Calculated properties

We ran transition-state theory on RPBE with r2SCAN+rVV10's prefactor on a single Mn adatom at an A step (with a square microfacet) of Au(111) (remark: the same calculation in r2SCAN+rVV10 missed its lab check on barriers) and found that its per-path rate constant for interlayer hopping down the step at 25 °C is 3.4e+06 s⁻¹, its per-path rate constant for interlayer hopping down the step at 100 °C is 5e+07 s⁻¹, its per-path rate constant for interlayer hopping down the step at 250 °C is 1.1e+09 s⁻¹ and its per-path rate constant for interlayer hopping down the step at 400 °C is 5.9e+09 s⁻¹.
When the reaction Mo(CH2CHCH2)Cp(CO)2* + O* → Mo(CH2CHCH2)Cp(CO)* + CO2* on Mo(321) is calculated with harmonic transition-state theory on r2SCAN+rVV10//rev-vdW-DF2 (remark: the same calculation in rev-vdW-DF2 missed its lab check on barriers; an adsorbate's ring lies on the surface, and has nearly left its metal; the barrier may be too low, as DFT didn't follow the whole path), the common logarithm of the rate constant of the forward reaction in s⁻¹ per site, at 200 °C and unit coverages is -12.9, the common logarithm of the rate constant of the forward reaction in s⁻¹ per site, at 300 °C and unit coverages is -8.4, the common logarithm of the rate constant of the forward reaction in s⁻¹ per site, at 400 °C and unit coverages is -5.2 and the log10 of the site-normalized backward rate constant in s⁻¹ at unit coverages, 300 °C is -5.7.
When wurtzite GaN with Sr on 25% of the cation sites and Si on 25% of the cation sites (stress-free, one quasi-random Ga24Sr12Si12N48 cell) is calculated with hybrid DFT (HSE06) (remark: not checked against measurements), the static dielectric constant perpendicular to c at fixed strain is 13.99 and the static dielectric constant parallel to c at constant strain, ε<sub>∥</sub>^S is 16.03.
When Hg on Ti's site in rutile TiO2 (P42/mnm) (net spin 1 μB at charge +1 and 0 μB at charge 0) is calculated with HISS (remark: one charge is never the lowest (negative U); depends on the cell's size; this method missed its lab check), the (0/+) CTL above the VBM is 1.29 eV and the (0/+) CTL below the CBM is 2.86 eV.
When zirconium substituting for aluminum at the (211) twin boundary in θ-CuAl<sub>2</sub> (one solute atom per 0.74 nm²) is calculated with DFT (r2SCAN) (remark: not checked against measurements), the Δ(2γ_int) per solute atom in the Rice-Wang model, solute in the as-cleaved position (negative = embrittling) is 1.17 eV, the segregation-induced change in ideal work of fracture per unit area, solute staying at its as-cleaved site is 0.25 J m⁻² and the FS segregation energy of the solute from a substitutional site in bulk CuAl<sub>2</sub>, solute remaining at the site exposed by cleavage (negative = bound) is 0.78 eV.
We ran PBEsol + harmonic transition-state theory on rescaled r2SCAN geometries and vibrations on interstitial F (F<sub>i</sub>) diffusion in tetragonal N<sub>5</sub>Ta<sub>4</sub> (I4/m) (on the way F takes a site of N and pushes that atom out, in the fastest direction, along [001], under 1 bar each of HF and H2, as if the solution stayed dilute and no compound formed) (remark: not checked against measurements; one hop wasn't confirmed by a DFT saddle, so a barrier may be higher) and found that its log₁₀[Φ/(atoms m⁻¹ s⁻¹)] at 100 °C is -69.7, its log₁₀[Φ/(atoms m⁻¹ s⁻¹)] at 400 °C is -30.7 and its log₁₀[Φ/(atoms m⁻¹ s⁻¹)] at 800 °C is -12.4.
We ran r2SCAN ΔSCF on r2SCAN+rVV10 geometries on a surface Hf atom (bonded to 5 O, and to F of the adsorbate; 0.9 Å below the adsorbate-free surface's top heavy atom) beside intact adsorbed CHF3 on HfO<sub>2</sub>(001) (monoclinic, clean surface) (coverage 0.95 per nm²) (remark: its lab check passed, but had no case like this; the surface is metastable, as it has a lower form; its calibration, in a metal, may not carry over; a bond of the surface opens; less sure for a transition metal in a compound) and found that its Hf 4f7/2 core-level binding energy (CLBE, from the surface's pre-adsorption vacuum level, aligned to one measured peak) is 22.02 eV.
When an O atom (bonded to 1 In and 2 Ga; 2.60 Å from the defect) at interstitial H (charge +1; as a hydroxyl; nearest metals Ga at 2.7 Å, Ga at 2.7 Å, In at 2.8 Å, In at 2.8 Å and In at 3.0 Å) in amorphous phase of In-Ga-Zn-O with 4:1:1 cation stoichiometry is calculated with DFT (r2SCAN) (remark: such values missed their lab check; a learned potential made the glass), the nuclear quadrupole coupling constant C_Q of ¹⁷O is 5.76 MHz and the asymmetry η<sub>Q</sub> of the quadrupole coupling tensor is 0.64.
We ran DFT (r2SCAN) on the Si→S substitution at the coincident-site-lattice interface of C54 TiSi<sub>2</sub>(001) and 2H (wurtzite) AlN(000-1) with N termination (substituting on the most compressed Si site, one solute atom per 0.79 nm², matched at 4:9 surface cells, rotated by 0.1°, AlN strained by 2.5% and 1.9%, with a the shortest axis and c the longest) (remark: not checked against measurements; an idealized interface, with no sites tried inside the AlN) and found that its segregation energy E<sub>seg</sub> (zero: solute substituting in bulk TiSi<sub>2</sub>, negative: bound) is -0.28 eV.
When 2H-WSe2 (P63/mmc) with P on 2.08% of the Se sites (6.7×10²⁰ cm⁻³) (bulk layered crystal, periodic array of neutral dopants, at the undoped r2SCAN+rVV10 lattice, no spin-orbit coupling) is calculated with r2SCAN on r2SCAN+rVV10 geometries (remark: not checked against measurements), the E<sub>C</sub> at 0.25 of K→H minus E<sub>CBM</sub> (undoped host) is 0.255 eV, the variation with doping of E<sub>c</sub> − E<sub>CBM</sub> for the valley at 0.25 of the way from K to H is -0.025 eV, the E<sub>VBM</sub> − E<sub>v</sub>(K) in the undoped host is 0.225 eV and the variation with doping of the valence-band valley depth at K below the VB maximum is 0.048 eV.
When the third transition state in the aqueous cleavage of the Si-P bond of SiH2(OH)-PH2 (a cluster model of phosphorus-doped silicon) by water (helped by NH3) (3 further explicit waters, etchant at 1 mol/L, associative path; at this point: H transfer) is calculated with ωB97M-V/SMD//B3LYP-D4, the intrinsic atomic orbital (IAO) charge on the Si center is 1.35 e and the intrinsic atomic orbital (IAO) charge of the departing phosphorus is -0.42 e.
We ran r2SCAN+rVV10 on the band of the bend of OH bonded to Si (the highest in wavenumber of 3 such; one mode per cell) at the reacting site after the step O-H* + RuCpEt(CO)2 → O-Ru(C5H5)(CO)2* + C2H6 on alpha-cristobalite SiO<sub>2</sub> (101) surface carrying 4.9 × 10¹⁴ single silanols/cm² (1.6 nm² cell) (remark: the product may have lower forms) and found that its contribution of the assigned motion to the band is 76 %.